Simulation summary

[PBEsol+D3] AuPS₂ (Pm, #6): calculated Eg (direct) = 0.724 eV
[HSE06 hybrid DFT] YPdP (P6₃/mmc, #194): Hill-averaged shear modulus GH = 51.12 GPa, E_VRH = 134.6 GPa, elastic tensor component C11 = 225.9 GPa, elastic tensor component C12 = 117.1 GPa, elastic tensor component C13 = 72.82 GPa, elastic tensor component C33 = 156.5 GPa
[SevenNet-0 (machine-learned potential)] YPdAlSi₂ (I-4m2, #119): lowest optical phonon frequency at Γ (imaginary shown as negative) = -60.10 1/cm
[SG4] Y₂ZnGa (Immm, #71): density of states N(E) averaged over approximately EF ± 0.4 eV = 0.633 states/eV per atom
[DFT (PBEsol)] CoSn2 (I4/mcm): lowest optical phonon frequency at Γ (imaginary shown as negative) = 104.1 1/cm
[DFT (PBEsol)] SrHfCu4Al2 (P-6m2), on the lattice of CaHfCu4Al2: resistivity ρ at 300 K = 26 uOhm cm
[PET-OMAD-S (machine-learned potential)] HfV₃P₂ (I4mm, #107), +1.5% biaxial strain parallel to (110): V/N = 14 Å³/atom
[HSE06 hybrid DFT] Sr₂CdAsSb (Cmc2₁, #36), +0.5% biaxial strain parallel to (010): V/N = 32 Å³/atom
[AM05] YSbO₄ (I4₁/a, #88): electron band mass = 0.40 m₀
[r²SCAN+SOC] TiAu4Al3 (P4/mmm): density of states N(E) averaged over approximately EF ± 0.2 eV = 0.311 states/eV per atom
[r²SCANh] Ga₄PAsSb₂ (Amm2, #38): calculated bandgap = 0.8 eV
[HISS] MgYCuZn (F-43m, #216): bulk modulus K = 65 GPa